Simulation summary

Formula, Space group, Method, Result
monoclinic C₁₀H₁₁N₃O, Cc, r2SCAN+rVV10, "electrons per atom (filled shells, C 2p) 2.8; band centre from the valence band top (filled shells, C 2p) -5.18 eV; electrons per atom (filled shells, H 1s) 0.7; band centre from the valence band top (filled shells, H 1s) -5.96 eV; electrons per atom (filled shells, O 2p) 4.7; band centre from the valence band top (filled shells, O 2p) -3.21 eV"
Sc2CrRe3, R-3m, r²SCAN, "electrons per atom (filled shells, Sc 3d) 1.8; band centre from the Fermi level (filled shells, Sc 3d) -1.75 eV; electrons per atom (filled shells, Cr 3d) 5.1; band centre from the Fermi level (filled shells, Cr 3d) -1.93 eV; electrons per atom (filled shells, Re 5d) 6.0; band centre from the Fermi level (filled shells, Re 5d) -2.80 eV"